According to r2SCAN+rVV10, amorphous Sn0.7Mg0.3Ox (remark: a learned potential made the glass) has a vibrational specific heat (harmonic, T = 100 K) of 0.169 J g⁻¹ K⁻¹, a vibrational specific heat (harmonic, T = 150 K) of 0.261 J g⁻¹ K⁻¹, a vibrational specific heat (harmonic, T = 200 K) of 0.335 J g⁻¹ K⁻¹, a vibrational specific heat (harmonic, T = 250 K) of 0.390 J g⁻¹ K⁻¹, a vibrational specific heat (harmonic, T = 300 K) of 0.430 J g⁻¹ K⁻¹ and a vibrational specific heat (harmonic, T = 400 K) of 0.481 J g⁻¹ K⁻¹.